With DFT (PBE), we obtain for ordered ScAl₀.₅Ga₀.₅O₃ [R3] a ScAlO₃–ScGaO₃ mixing energy (R3c endmembers as reference) of 4.136 meV per atom.